According to HSE, MoRh2Al intermetallic in No. 123 has a computed E_gap of 0.00 eV.
According to r²SCAN, Mo2Nb2CN3 in No. 25 (using the Ta2Nb2CN3 cell parameters) has an electrical resistivity at 300 K of 21.3 micro-ohm cm.
At the PET-OMAD-S+D3(BJ) (machine-learned potential) level, Cd2Zn4Se4STe in No. 1 shows a volume of 23.7 Å³/atom.
At the rSCAN level, chalcopyrite zinc germanium diphosphide (+1% equibiaxial strain in (110)) shows a computed E_gap of 1.46 eV. Experiment gives unstrained ZnGeP2 (I-42d) a band gap of 2.2 eV.